Calculated properties

* shorted metal/ferroelectric/metal capacitor with P4mm BaTiO$_{3}$ (001) on SrO-ended SrRuO$_{3}$(001) (bottom) and under SrO-ended SrVO$_{3}$(001) (top), 17 cation planes thick, ending in TiO2, cubic perovskite SrRuO3 and cubic perovskite SrVO3 strained to fit the film, abrupt single-domain model, polarized away from the top interface, at the interface that the polarization points away from: r²SCAN+rVV10 (remark: not checked against measurements) areal density of contacts from the film's Ti to the electrode's O 6.4 per nm², shortest length of contacts from the film's Ti to the electrode's O 2.05 Å, mean length of contacts from the film's Ti to the electrode's O 2.05 Å, areal density of contacts from the film's O to the electrode's Sr 25.4 per nm², shortest length of contacts from the film's O to the electrode's Sr 2.68 Å, mean length of contacts from the film's O to the electrode's Sr 2.68 Å